According to r2SCAN-L, the (110) surface plane of V3W [Fm-3m, cubic] (10.6 Å film) (remark: doubtful: it includes the strain energy of another functional's geometry) has a surface energy per unit area of 2.69 J/m².

According to DFT (PBEsol), the (10-10) surface plane of BaCu2Si [P6_3/mmc, hexagonal] (10.7 Å film) has a work function of 2.96 eV.

At the PET-MAD-S 1.6 (machine-learned potential) level, a neutral nitrogen interstitial (N_i) in IrRh2Al8 [P1, triclinic] (33-atom cell, from the pure elements) shows a defect formation energy of -0.15 eV.

According to hybrid DFT (HSE06), Sc2Mn3Zn2Cd2 [Fmm2, orthorhombic] has an E_f of 0.52 eV atom⁻¹.

At the WC level, TaNb2Mo2W [C2/m] (remark: doubtful: it includes the strain energy of another functional's geometry) shows a TaNb2Mo3–TaNb2W3 mixing energy (P2/m endmembers as reference) of -1.468 meV atom⁻¹.

According to SevenNet-l3i5 (machine-learned potential), bismuth-site tin (Sn_Bi) in Ba2Bi2O2Se3 [C2/m, monoclinic] (1 in 6) has a ΔE_sub of -0.09 eV.

According to DFT (r2SCAN), Zn3S2Se [Cmc21] has an E_f of -0.94 eV atom⁻¹.

According to mBEEF, the (110) surface plane of TiTaMo2 [P4mm, tetragonal] (8.9 Å film) has a work function of 4.52 eV.